Simulation summary

- GeS2 glass, one H2O molecule, at one cell's bottleneck, centred 1.6 Å from the nearest atom of the undisturbed glass, closest contact H to S 2.27 Å: transition-state theory on r²SCAN+rVV10 (remark: not checked against measurements; a learned potential made the glass; may hold only below about 10^3 Pa; a lower path may be missing; uncertain by an order of magnitude or more; a real film may be far more permeable) common logarithm of that cell's permeation coefficient in mol/(m s Pa) for a dilute gas at 25 °C -16.3
- amorphous Nb2O5, one H2O molecule: transition-state theory on PBE0-D3(BJ) on r²SCAN+rVV10 geometries (remark: not checked against measurements; a learned potential made the glass; may hold only below about 10^-8 Pa; for the intact gas, which may also react with the glass; uncertain by an order of magnitude or more; a real film may be far more permeable; in some cells one of the path's saddles is unconfirmed, so the barrier may be too low, or a lower path may be missing, or what the saddle joins is unconfirmed, or the barrier is only a lower bound for its path, or the energy may include a settling of the glass) lg P at 25 °C (permeability P in mol/(m·s·Pa), dilute permeant, median over 5 cells) -21.1